Calculations on gaseous ReMe4 (name: tetramethylrhenium) with ωB97X-D3(BJ) yield a r(Re-C) (center to ligand) of 2.051 Å, a narrowest C–Re–C angle of 108 deg and a widest angle at rhenium between two Re–C bonds of 110 deg.